We ran r2SCAN+D3(BJ) on 3R-MoS₂ [R3m] (uniaxially strained by +3% along [0001]) and found that its calculated Eg is 1.16 eV.